DFT results

- PbSi5C2Ge4 [Cm, no. 8]: DFT (r2SCAN) density of states within about 0.4 eV of the Fermi level 0.049 states/eV per atom
- Zr3O [R32, no. 155]: vdW-DF-cx density of states within about 0.4 eV of the Fermi level 0.617 states/eV per atom